DFT results

r2SCAN+SOC predicts that a vanadium-on-zirconium substitution in tetragonal HfZrIr6 intermetallic (P4/mmm, No. 123) (sublattice concentration 1/4) has a DOS within ~0.4 eV of EF of 0.649 states/eV per atom.